Computed values

CrVMoWC2 in P4mm by optB88-vdW → density of states within about 0.2 eV of the Fermi level 0.487 states/eV per atom
Hf2PbSrO6 in Imm2, ε_[001] = -2%, uniaxial by DFT (PBEsol) → lowest optical phonon at the zone centre (negative if imaginary) 36.03 cm⁻¹, mean electronic relative permittivity 5.421, long-wavelength refractive index (mean over directions) 2.328
TaW3Mo4 in Pmmm by r2SCAN meta-GGA → electron-phonon coupling constant λ 0.241, electrons' mean free path at 300 K 20.21 nm
IrNbTa2 in Ama2 by PET-OMAD-S (machine-learned potential) (remark: without LO-TO splitting) → top optical phonon 279 cm-1
CaLaCu4 in Imm2, on the lattice of CaLaAu4 by HISS → calculated band gap 0.0 eV
Cu3La2Ge in Pmm2 by DFT (PBEsol) → volume 21 Å³/atom
Al2Zr3Sc in P-4m2 by revTPSS (remark: doubtful: it includes the strain energy of another functional's geometry) → energy of formation -0.2 eV/atom
SrGe2Se3 in P-3m1 by optB88-vdW → volume 26 Å³/atom
alpha-germanium(II) selenide, ε_[010] = +1%, uniaxial by DFT-LDA → energy relative to the unstrained cell 0.419 meV/atom, uniaxial stress, positive in tension 0.619 GPa
ZrHf2Ca3N6 in C2/m by DFT (PBEsol) (remark: doubtful) → mean electronic relative permittivity 10.29, long-wavelength refractive index (mean over directions) 3.207
LuSbI6 in C2, +2% (001) biaxial strain by optB88-vdW → volume 44 Å³/atom
alpha-gallium sesquioxide, +1% (10-10) biaxial strain by DFT (PBEsol) → lowest optical phonon at the zone centre (negative if imaginary) 146.4 cm⁻¹, mean lattice thermal conductivity at 300 K 12.44 W/(m K), lattice thermal conductivity across the c axis at 300 K 11.71 W/(m K), lattice thermal conductivity along the c axis at 300 K 13.91 W/(m K), mean lattice thermal conductivity at 300 K with a single isotope of each element 12.53 W/(m K); vs lab value: unstrained Ga2O3 (β, C2/m): thermal conductivity = 21 W/(m K), thermal conductivity = 0.2 W/(cm K)
In3GaN2Sb2 in Cm by DFT-LDA → volume 22 Å³/atom
VHfCS in P-6m2, with the lattice vectors of HfNbCS by r2SCAN meta-GGA → mean distance to the nearest neighbour 2.327 Å, mean distance from the V site to its 3 nearest neighbours 2.187 Å
MgP4 in P21/c by DFT (PBEsol) → elastic Debye temperature 471.4 K
MgGeSbAsO8 in Cm by vdW-DF2 (remark: doubtful) → hole mass (harmonic mean over directions) 1.430 m_e
ordered Ti2Mg0.75Cd0.25 in C2/m by DFT (PBEsol) → transverse speed of sound in a polycrystal 3.121 km/s, elastic Debye temperature 394.5 K
RhLiAg2H6 in Fm-3m by r²SCAN+D3(BJ)-ATM → hole mass (harmonic mean over directions) 1.193 m_e, highest zone-centre vibration of the computed cell 2096 cm⁻¹
CdHg2ZnTe4 in P-4m2, -1% biaxial strain in the (110) plane by r²SCAN+rVV10+SOC → energy relative to the unstrained cell 0.934 meV/atom, mean in-plane stress, positive in tension -0.461 GPa
MgS2 in Pnnm by DFT (PBEsol) → elastic Debye temperature 433.7 K
CdWS4 in I41/a by vdW-DF2 (remark: doubtful: it relaxed to a cell whose proportions differ from the given one's by over 8%) → lowest optical phonon at the zone centre (negative if imaginary) 25.70 cm⁻¹
Zn5Mg2O7 in R3m by DFT (PBEsol) (remark: doubtful) → static permittivity 9
InZnSm2 in P4/mmm by HSE06 hybrid DFT (remark: doubtful: the cells may be in different spin or electronic states, so their differences needn't come from the stated change; without LO-TO splitting) → top optical phonon 143 cm-1
Nb3Mo2WB6 in C2 by r2SCAN meta-GGA → volume 11 Å³/atom
ScGaInP3 in P63mc, with the lattice vectors of InGaAlP3 by r²SCAN+rVV10 → calculated band gap 1.1 eV
Ag2CuGd3O6 in C2/m by r2SCAN meta-GGA → energy of formation -2.4 eV/atom
PbGa2BaO6 in R-3 by MACE-MPA-0 (machine-learned potential) → shear modulus (Hill average) 33.76 GPa, Young's modulus (Hill average) 90.06 GPa, elastic constant C11 190.1 GPa, elastic constant C12 85.22 GPa, elastic constant C13 40.24 GPa, elastic constant C33 131.0 GPa
Zn2LiNaK2Se4 in C222 by DFT (PBEsol) → energy of formation -1.0 eV/atom
Zn3CuSc2 in R-3m by DFT (PBEsol) → volume 16 Å³/atom
MgCdSe2 in Pmc21 by PET-OMAD-S (machine-learned potential) → energy of formation -0.9 eV/atom
CuNi2Co in P4/mmm, with the lattice vectors of CoPt2Cu by HSE06 hybrid DFT (remark: doubtful: the run may have ended in a false, metastable or unconverged electronic or spin state) → lowest optical phonon at the zone centre (negative if imaginary) -296.5 cm⁻¹
ordered Cd0.4Zn0.6Te in I-4m2, with the lattice vectors of Mg2Zn3Te5 by B3PW91 → calculated smallest direct gap 2.164 eV; vs lab value: Cd0.4Zn0.6Te (alloy, zincblende, F-43m): optical gap = 1.7 eV (film, direct, thermally evaporated, annealed at 400 C in Ar, UV-VIS-NIR spectroscopy)